Simulation summary

r2SCAN predicts that WBaO₂F₄ (P2/c, No. 13) has an energy separation ΔE to the next valence band of 0.00 eV.